When a B atom (in B2H5; bonded to 3 H and B, and to O of the surface) of the adsorbed product of the step O-H* + B2H6 → O-B2H5* + H2 on hydroxylated alpha-phase Al₂O₃ (0001) with 15.3 × 10¹⁴ bridging OH groups per cm² (surface concentration Γ = 0.73 nm⁻²) is calculated with HSE06 ΔSCF on r²SCAN+rVV10 geometries (remark: not checked against measurements; the product may have lower forms), the chemical shift ΔE_b of the boron 1s binding energy relative to boron bonded to 4 hydrogen atoms and to boron in B₂H₆ vapour is -0.86 eV.